DFT results

formula; symmetry; case; functional; result
zinc-blende GaP; F-43m; B substituting for Ga, 1 in 27; DFT-r2SCAN; "lattice constant a 5.419 Å; average of the 4 shortest interatomic distances from the doping site 2.085 Å; change in cell volume per atom -1.790 %"
NdCu2In; Fm-3m; -; PBEsol+SOC; theoretical electronic band gap 0.00 eV